A Zn atom (bonded to 4 O at 1.95 to 2.12 Å) in amorphous GaZnO_x (Ga/Zn = 1/2) (sample 5, generated by quenching, no defect introduced) was studied in LAK on r²SCAN geometries (remark: such values missed their lab check; a learned potential made the glass), where its quadrupole coupling C_Q of ⁶⁷Zn equals 24.8 MHz.
the splitting of surface-bound N2O into surface-bound NO and N on the iridium (111) surface already carrying 1.9 ethylcyclopentadienyl ligands per square nanometer (cell cross-section 1.61 nm^2) was studied in optB88-vdW//rev-vdW-DF2 (remark: not checked against measurements; the layer rearranges into a lower form than its reference), where its reaction energy (each species adsorbed separately) equals -0.93 eV.
Within r²SCAN+rVV10//rev-vdW-DF2, HCOOH adsorbed on Ru(0001) precovered with 5.9 Cl per nm² (1.02 nm² cell) (remark: the same calculation in rev-vdW-DF2 missed its lab check on clean surfaces) is found to have an adsorption energy (negative if bound) of -1.03 eV and a change in adsorption energy from the clean surface (positive if weaker) of -0.01 eV.
Within r2SCAN meta-GGA, interstitial gallium (Ga_i) diffusion in Ta2N (ditantalum nitride) (P-31m) is found to have a Bader charge of Ga (at the transition state) of -0.72 e, a magnetic moment of Ga (at the transition state) of 0 μB, a relaxation volume (at the transition state) of 16.3 Å³, a shortest Ga-Ta distance (at the transition state) of 2.25 Å and a shortest Ga-N distance (at the transition state) of 2.75 Å.
an SnS-type monolayer of PbGeSSe (Ge and S above, Pb and Se below) (relaxed from a polar start) was studied in r²SCAN+rVV10 (remark: not checked against measurements; another form is lower than the polar one), where its valence band maximum relative to the vacuum above (at 0.80 of the way from Γ to X) equals -5.533 eV and its conduction band minimum relative to the vacuum above (at Y) equals -4.192 eV.
Within r²SCAN with a full core hole, an O atom (neighbours Zn at 1.95 Å (which has 4 O), Zn at 1.96 Å (4 O), Zn at 2.01 Å (4 O), Zn at 2.11 Å (4 O); 2.0 Å from the defect) at an O vacancy (charge +2; the missing O was bonded to 1 Ga and 3 Zn; nearest metals Zn at 2.0 Å, Zn at 2.1 Å, Zn at 2.1 Å, Ga at 2.5 Å and Zn at 3.2 Å) in amorphous phase of In-Ga-Zn-O with 1:3:6 cation stoichiometry (remark: such values missed their lab check; a learned potential made the glass) is found to have a shift of the onset of the O K-edge absorption (relative to the same atom without the defect) of 0.19 eV and a shift of the centroid of the O K-edge absorption (relative to the same atom without the defect) of -0.16 eV.
Within HSE06 hybrid DFT, interstitial H in amorphous In2O3 (in cells of 150 atoms) (150-atom sample no. 5) (remark: a learned potential made the glass; the activation energy is too high, to judge by measurements on In-Ga-Zn oxides) is found to have a long-range migration barrier from the deepest site (charge +1) of 1.27 eV.
gaseous TeCl(OEt) (name: chloro(ethoxo)tellurium) was studied in G0W0@ωB97X-D3(BJ)//ωB97X-D3(BJ) (remark: not checked against measurements), where its binding energy of occupied level 14 (counted from the highest, with levels of like energy grouped) equals 31.1 eV.
the reaction CH3F* → CH3* + F* on Mo/Si-terminated tetragonal MoSi2(110) was studied in optB88-vdW//rev-vdW-DF2 (remark: the same calculation in rev-vdW-DF2 missed its lab check), where its activation barrier from the adsorbed reactant equals 0.83 eV and its energy of the transition state relative to the gas-phase reactant equals 0.37 eV.
monoclinic (P21/c) HfO2 with Ag on 6.25% of the cation sites and compensating vacancies on 4.69% of the O sites (stress-free, one quasi-random Hf30Ag2O61 cell) was studied in DFT (PBEsol) (remark: not checked against measurements), where its mean optical permittivity equals 4.97.
Within PBEsol ΔSCF on r²SCAN+rVV10 geometries, a B atom (in BCl2; bonded to 2 Cl, and to 2 O of the surface) of the adsorbed product of the step O-H* + BCl3 → O-BCl2* + HCl on hydroxylated monoclinic ZrO2(-111), with 4.5 bridging OH per nm² (coverage 0.75 per nm²) (remark: its lab check passed, but had no case like this; the product may have lower forms) is found to have a core-level B 1s binding energy (from the vacuum level of the adsorbate-free surface, calibrated to one measured line) of 196.94 eV.
Within r²SCAN+rVV10, an antipolar Pbca Hf0.5Zr0.5O2 (001) slab in vacuum (6 cation layers) (indexed with a = 10.0 Å, b = 5.2 Å, c = 5.1 Å, alternating Hf/Zr layers, coverage of 2 HF per 53 Å² surface cell on each side) (remark: not checked against measurements) is found to have a mean bond length of F bound to 1 cation (at the surface) of 1.96 Å, a mean Bader charge of F bound to 1 cation (at the surface) of -0.74 e, a mean bond length of O bound to 2 cations (at the surface) of 1.98 Å, a mean Bader charge of O bound to 2 cations (at the surface) of -1.27 e, a mean bond length of O bound to 3 cations (at the surface) of 2.09 Å and a mean Bader charge of O bound to 3 cations (at the surface) of -1.31 e.
Co diffusion along the Σ13 (320)[001] symmetric tilt grain boundary in fcc Cu was studied in RPBE (remark: the same calculation in r2SCAN missed its lab check; may depend on the cell's width), where its migration barrier of the pair of substitutional Co and a vacancy on Cu sites (along [2-30]) equals 0.62 eV and its migration barrier of the Co interstitial or interstitialcy (along [2-30]) equals 1.17 eV.
Within r²SCAN + T-matrix and Boltzmann transport, a manganese-on-tin substitution (Mn_Sn) in tetragonal rutile tin dioxide (defect conc. 1E20/cm³, zero charge, 3 unpaired e⁻, directional avg.) (remark: this method missed its lab check; leaves out scattering by the defect's spin or reorientation) is found to have a reduction of the lattice thermal conductivity at 300 K of 13 % and an added thermal resistivity at 300 K of 3.3 m K/kW.
An O atom (bonded to 1 In, 1 Ga and 1 Zn; 2.85 Å from the defect) at an O vacancy holding one H (charge +1; as H on metal; the missing O was bonded to 2 In and 1 Ga; nearest metals In at 1.9 Å, In at 2.1 Å, Ga at 2.8 Å, Zn at 3.3 Å and Ga at 3.4 Å) in amorphous phase of In-Ga-Zn-O with 1:3:2 cation stoichiometry was studied in r2SCAN meta-GGA (remark: such values missed their lab check; a learned potential made the glass), where its quadrupole coupling C_Q of ¹⁷O equals 5.13 MHz and its field-gradient asymmetry η equals 0.39.
interstitial B in the subsurface of Al/Ru-terminated RuAl(110) (1.3 B/nm², most stable site at a depth of 2.15–4.3 Å) was studied in RPBE on rescaled rev-vdW-DF2 geometries (remark: the same calculation in rev-vdW-DF2 missed its lab check on pure metals), where its absorption energy (B taken from gaseous BH3 minus 3/2 H2, negative if exothermic) equals -0.12 eV and its energy relative to B on the surface equals 0.94 eV.
Within r²SCAN ΔSCF, an O atom (bonded to 3 Mo at 2.07 to 2.18 Å; 3.3 Å from the defect's centre; 1.3 Å outside the electrode's outer plane) at Ti on Al's site (2.3 Å into the amorphous Al2O3 from the electrode's outer plane) in a stack of metal-insulator-metal stack (amorphous Al2O3, Mo(110) electrodes, O excess of 6.2 atoms/nm²) (remark: atoms' shifts narrowly missed their lab check; one small model of the interface; the stack has a lower, rebuilt form; includes a wider rearrangement of the stack; atoms move off their sites; the shift's zero is unsure by a few tenths of an eV) is found to have a core-level O 1s binding-energy shift (relative to the mean line 3 to 5.5 Å from the metal in the amorphous Al2O3 without the defect) of -1.57 eV.
Within PBEsol ΔSCF on r²SCAN+rVV10 geometries, an O atom (in C4H10AlO; bonded to C and Al, and to Hf of the surface) of the adsorbed product of the step O-H* + AlMe2(OiPr) → O-AlMe(OiPr)* + CH4 on hydroxylated m-HfO2(-111) with 2.3 terminal OH, 2.3 bridging OH and 2.3 H2O per nm² (surface concentration Γ = 0.76 nm⁻²) (remark: not checked against measurements; the product may have lower forms) is found to have a core-level O 1s binding-energy shift (relative to O bonded to C and Al in gaseous AlMe2(OiPr)) of -0.31 eV.
an excess nitrogen atom in a-Ru72B28 (one cell, peak of the easiest percolating path (highest saddle), atoms nearby B 1.57 Å, Ru 2.01, 2.01, 2.02, 2.04, 2.49 Å, bare DFT energy without ZPE) was studied in PBEsol on rescaled r²SCAN geometries (remark: not checked against measurements; an unconverged hop may be higher; for H in metallic glasses such barriers are mostly above the measured ones; a learned potential made the glass), where its activation energy of permeation (per atom, from N2 gas) equals 1.53 eV.
A pair made of a substitutional beryllium atom and a hydrogen interstitial (Be_C–H_i) in cubic diamond (carbon) (charge 0, Cs symmetry, local vibrational mode: the 3rd highest of 3) was studied in RPBE at r²SCAN's lattice (remark: may depend on the cell's size and k-points), where its harmonic wavenumber equals 1355 cm-1.
Within HSE06 ΔSCF on r²SCAN+rVV10 geometries, a C atom (bonded to 3 H and C; one of 2 alike) of intact adsorbed Ru(EtCp)2 on bare Ge(100) slab with p(2×2) dimer buckling (surface concentration Γ = 0.78 nm⁻²) (remark: its lab check passed, but had no case like this; partly dissociated, with a bond stretched by over 18%) is found to have a core-level C 1s binding energy (from the vacuum level of the adsorbate-free surface, calibrated to one measured line) of 289.95 eV.
Within r2SCAN meta-GGA, Mo migration by the vacancy mechanism in ZrC (Fm-3m) (on Zr's site, paired with a vacancy of Zr) is found to have a Bader charge of Mo (in the lowest state) of 1.40 e, a magnetic moment of Mo (in the lowest state) of 0 μB, a relaxation volume (in the lowest state) of -3.0 Å³ and a shortest Mo-C distance (in the lowest state) of 2.00 Å.
Within LAK on r²SCAN geometries, an O atom (bonded to 1 Ga and 3 Zn; 3.87 Å from the defect) at an O vacancy (charge +2; the missing O was bonded to 4 Zn; nearest metals Zn at 1.9 Å, Zn at 2.0 Å, Zn at 2.3 Å, Zn at 2.4 Å and Ga at 2.9 Å) in amorphous GaZnO_x (Ga/Zn = 1/5) (remark: such values missed their lab check; a learned potential made the glass) is found to have a quadrupole coupling C_Q of ¹⁷O of 2.98 MHz.
Within HISS, interstitial hydrogen in amorphous indium niobium oxide (In:Nb = 5:1) (site-averaged) (remark: a learned potential made the glass; not checked against measurements; single trapped electrons weren't searched, and may be lower in hybrids; some of its traps are shallow in r2SCAN, and may ionise in a larger cell) is found to have a transition level below conduction band (+1/-1) of -0.20 eV and a transition level below conduction band (+1/-1, after any downhill hop at each charge) of -0.16 eV.
Within transition-state theory with Eckart tunneling on CCSD(T)//ωB97X-D3(BJ), the gas-phase abstraction reaction of MoCl4 with GeH3 to give MoCl3 and GeH3Cl (remark: not checked against measurements; overstated, as the saddle lies below the reactants; its basis overbinds saddles with such heavy atoms, so the barrier is probably too low) is found to have a log10 of the rate constant in cm³ molecule⁻¹ s⁻¹ (100 °C, high-pressure limit) of -11.0, a log10 of the rate constant in cm³ molecule⁻¹ s⁻¹ (200 °C, high-pressure limit) of -11.6, a log10 of the rate constant in cm³ molecule⁻¹ s⁻¹ (300 °C, high-pressure limit) of -12.0 and a log10 of the rate constant in cm³ molecule⁻¹ s⁻¹ (400 °C, high-pressure limit) of -12.2.
Within B3LYP-D4/C-PCM, the aqueous InF2(H2O)-OIn(OH)2(H2O) + HF + H3O⁺ reaction (In–O cleavage, In2O3 cluster model) (1 M pre-complexed etchant, +3 explicit H2O, new metal-ligand bond forms first) (remark: this method missed its lab check; the metal has fewer neighbors than in many solids, so may react far more easily than its film; the metal may hold too few waters; ωB97M-V's barriers on metals are below measured ones; forms with a further bridge, which can be much lower, were left out) is found to have a Gibbs energy rise at 25 °C (between the two points that set ωB97M-V's barrier) of 56.5 kJ/mol.
An O atom (bonded to 1 In, 1 Ga and 2 Zn at 1.87 to 2.24 Å) in amorphous phase of In-Ga-Zn-O with 2:1:3 cation stoichiometry (sample 3, generated by quenching, no defect introduced) was studied in LAK on r²SCAN geometries (remark: such values missed their lab check; a learned potential made the glass), where its quadrupole coupling C_Q of ¹⁷O equals -2.75 MHz.
Within rev-vdW-DF2, the band of the torsion of OH bonded to Ge (mixed with the torsion of OH bonded to Si; the lower in wavenumber of 2 such; one mode per cell) at the reacting site after the step Ge-O-H* + Hf(NMe2)4 → Ge-O-Hf(NMe2)3* + HNMe2 (earlier: GeCl4 binds at O-H and loses Cl as HCl, then H2O replaces the grafted group's Cl with OH, releasing HCl (three times)) on low-cristobalite SiO2(101) (single-silanol coverage: 4.9 nm⁻²) (supercell cross-section 1.6 nm²) (remark: such values missed their lab check in r2SCAN+rVV10; the product may have lower forms; less sure, as it couples to atoms that were held) is found to have a harmonic wavenumber of 549 cm-1.
the surface reaction SiH4* → SiH3* + H* on silicon-terminated CoSi2(111) precovered with 0.7 iPr-dad/nm² (1.49 nm² cell, iPr-dad: 1,4-diisopropyl-1,4-diazabutadiene) was studied in harmonic transition-state theory on optB88-vdW//rev-vdW-DF2 (remark: the same calculation in rev-vdW-DF2 missed its lab check on clean surfaces' barriers; DFT didn't follow the whole path), where its log10 of the forward rate constant in s⁻¹ (200 °C) equals 7.5, its log10 of the forward rate constant in s⁻¹ (300 °C) equals 8.3, its log10 of the forward rate constant in s⁻¹ (400 °C) equals 8.8, its log10 of the backward rate constant in s⁻¹ (300 °C, per site at unit coverages) equals 2.4 and its log10 of the reaction probability per collision from the gas (300 °C, if the layer doesn't block it) equals -2.7.
Within rev-vdW-DF2, the reaction Pt(CH2CHCH2)2* → Pt(CH2CHCH2)* + CH2CHCH2* on Si-terminated PtSi(011) (axes b < a < c) precovered with 15.8 Si per nm² (cell cross-section 1.58 nm^2) (remark: the barrier may be far too high, as the path may not begin at the reactant's lowest pose; the surface itself rearranges; the search may have missed a lower arrangement of the layer) is found to have a Pt-C distance in the transition state (breaking bond) of 2.46 Å, a magnitude of the transition state's imaginary frequency (rigid slab) of 20 cm-1, a net Bader charge on the adsorbate in the transition state of -1.97 e and a zero-point correction to the forward barrier of -0.01 eV.
Within PBEsol on HSE06 geometries, B on Ga's site next to In on Ga's site in wurtzite GaN (P63mc) (charge +1, spin 1/2, about C1 symmetry, nucleus: B with 3 N at 1.51 to 1.54 Å, part of the defect, 2.78 Å from the atom with the most spin) is found to have an isotropic ¹¹B hyperfine coupling a of 0.91 MHz, an axial ¹¹B hyperfine coupling b (A∥ = a + 2b) of 0.41 MHz, a quadrupole coupling eQVzz/h of ¹¹B of 3.40 MHz and a net spin on the atom (in its Voronoi cell) of 0.000 electrons.
gaseous SeF6 (name: selenium hexafluoride) was studied in binary-encounter-Bethe (BEB) theory on G0W0 levels//ωB97X-D3(BJ) (remark: this method missed its lab check), where its peak total electron-impact ionization cross section equals 9.53 Å².